Simulation summary

dissociation of W((CH3)3CN)2* into W((CH3)3CN)* and (CH3)3CN* on W(110)
functional: harmonic transition-state theory on r²SCAN+rVV10//rev-vdW-DF2
remark: the same calculation in rev-vdW-DF2 missed its lab check on barriers; a bond is so stretched that an adsorbate may be little more than its pieces; a ligand is bound by another atom than usual; no saddle, and the path may rise further
common logarithm of the rate constant of the back reaction in s⁻¹ per site, at 300 °C and unit coverages: -0.9

the reaction AlHF* → AlF* + H* on Ir(111)
functional: harmonic transition-state theory on optB88-vdW//rev-vdW-DF2
remark: the same calculation in rev-vdW-DF2 missed its lab check on barriers; no saddle was found on the path
common logarithm of the rate constant of the back reaction in s⁻¹ per site, at 300 °C and unit coverages: 12.3

Mo(NH3)F6* dissociation to MoF6* + NH3* on β-Mo2N(001) (Mo/N termination)
functional: harmonic transition-state theory on optB88-vdW//rev-vdW-DF2
remark: the same calculation in rev-vdW-DF2 missed its lab check on barriers; the program warned about an electronic state; a lower minimum than the products' lies just after the saddle
common logarithm of the rate constant of the back reaction in s⁻¹ per site, at 300 °C and unit coverages: 5.4

the reaction Al(CH3)I2* → AlI2* + CH3* on Mo(321)
functional: harmonic transition-state theory on rev-vdW-DF2
remark: this method missed its lab check on barriers; a bond is so stretched that an adsorbate may be little more than its pieces; only an estimate, as no saddle converged; a reactant or product has no intact minimum
common logarithm of the rate constant of the back reaction in s⁻¹ per site, at 300 °C and unit coverages: 4.9

the reaction Al(iPr-amd)I* → AlI* + iPr-amd* on Al/Co-terminated CoAl(110), iPr-amd: N,N'-diisopropylacetamidinate
functional: harmonic transition-state theory on rev-vdW-DF2
remark: this method missed its lab check on barriers; the program warned about an electronic state; the barrier may be far too high, as the path may not begin at the reactant's lowest pose
common logarithm of the rate constant of the back reaction in s⁻¹ per site, at 300 °C and unit coverages: 8.6

cleavage of a bond to H in SiH2OCH(CH2N(CH3)2)(CH3)* forming SiHOCH(CH2N(CH3)2)(CH3)* and H* on NiSi(111) terminated by a mixed Ni/Si layer
functional: harmonic transition-state theory on optB88-vdW//rev-vdW-DF2
remark: the same calculation in rev-vdW-DF2 missed its lab check on barriers; the surface itself rearranges; the barrier may be too low, as DFT didn't follow the whole path
common logarithm of the rate constant of the back reaction in s⁻¹ per site, at 300 °C and unit coverages: 7.4

the reaction TiHF3* + H* → TiF3* + H2* on Al-terminated Al3Ti(110)
functional: harmonic transition-state theory on r²SCAN+rVV10//rev-vdW-DF2
remark: the same calculation in rev-vdW-DF2 missed its lab check on barriers; may include the slab's own magnetism; the saddle is only one stage's, and another may be higher; DFT didn't follow the whole path
common logarithm of the rate constant of the back reaction in s⁻¹ per site, at 300 °C and unit coverages: 8.5

SiFN(CH3)2* → N(CH3)2* + SiF* step on Si-terminated RhSi(011), MnP prototype, with b < a < c
functional: harmonic transition-state theory on optB88-vdW//rev-vdW-DF2
remark: the same calculation in rev-vdW-DF2 missed its lab check on barriers; a lower minimum than the products' lies just after the saddle
common logarithm of the rate constant of the back reaction in s⁻¹ per site, at 300 °C and unit coverages: 11.3

surface reaction Al(CH3)3(ads) + ScCl3(ads) → Al(CH3)3Cl(ads) + ScCl2(ads) on Al/Sc-terminated Al3Sc(111)
functional: harmonic transition-state theory on rev-vdW-DF2
remark: this method missed its lab check on barriers; an adsorbate has partly split; a lower minimum than the products' lies just after the saddle; only an estimate, as no saddle converged
common logarithm of the rate constant of the back reaction in s⁻¹ per site, at 300 °C and unit coverages: 10.4

the reaction Ta(CH3)3Cl2* + AlCl3* → Ta(CH3)3Cl* + AlCl4* on Al-terminated Al3Ta(110)
functional: harmonic transition-state theory on r²SCAN+rVV10//rev-vdW-DF2
remark: the same calculation in rev-vdW-DF2 missed its lab check on barriers; the barrier may be too low, as DFT didn't follow the whole path
common logarithm of the rate constant of the back reaction in s⁻¹ per site, at 300 °C and unit coverages: -5.1

MoSi2(112) surface reaction MoF6* → MoF5* + F* (tetragonal structure, Si-terminated slab, 16.9 at./nm² of preadsorbed Si), 1.24 nm² of surface per periodic cell
functional: harmonic transition-state theory on optB88-vdW//rev-vdW-DF2
remark: the same calculation in rev-vdW-DF2 missed its lab check on clean surfaces' barriers; the surface itself rearranges; the layer rearranges into a lower form than its reference; an adsorbed state may be short-lived; a ligand has nearly left the adsorbed molecule; the layer has a lower arrangement that the search missed; counts from the reactant's rearranged layer; only an estimate, as no saddle converged; further bonds break past the saddle
common logarithm of the rate constant of the back reaction in s⁻¹ per site, at 300 °C and unit coverages: 7.0

decomposition of surface-bound Si3H8 to surface-bound SiH3SiH2 and SiH3 on silicon-terminated C54-TiSi2(111)
functional: harmonic transition-state theory on RPBE//rev-vdW-DF2
remark: an earlier saddle may be higher; it probably has a faster way to split
common logarithm of the rate constant of the back reaction in s⁻¹ per site, at 300 °C and unit coverages: 5.4
log10 of the reactive sticking coefficient at 300 °C: -12.2

formation of Rh* and Cl* from RhCl* on the Rh(211) surface with O preadsorbed at an areal density of 7.5 nm⁻², 1.07 nm² of surface per periodic cell
functional: harmonic transition-state theory on rev-vdW-DF2
remark: this method missed its lab check on clean surfaces' barriers; the barrier may be far too high, as the path may not begin at the reactant's lowest pose; the surface itself rearranges; the layer rearranges into a higher form than its reference, and a lower one may exist
common logarithm of the rate constant of the back reaction in s⁻¹ per site, at 300 °C and unit coverages: 8.2

carbon-depositing step CH2C* → CH2* + C* on silicon-terminated TaSi2(10-12)
functional: harmonic transition-state theory on RPBE//rev-vdW-DF2
remark: the surface itself rearranges
common logarithm of the rate constant of the back reaction in s⁻¹ per site, at 300 °C and unit coverages: 8.7

reaction SiN* → N* + Si* on Si-terminated NbSi2(10-12)
functional: harmonic transition-state theory on r²SCAN+rVV10//rev-vdW-DF2
remark: the same calculation in rev-vdW-DF2 missed its lab check on barriers; the surface itself rearranges
common logarithm of the rate constant of the back reaction in s⁻¹ per site, at 300 °C and unit coverages: 7.1

Ru(PF2)2(PF3)* dissociation into Ru(PF2)(PF3)* and PF2* on Ru(0001)
functional: harmonic transition-state theory on rev-vdW-DF2
remark: this method missed its lab check on barriers
common logarithm of the rate constant of the back reaction in s⁻¹ per site, at 300 °C and unit coverages: 7.9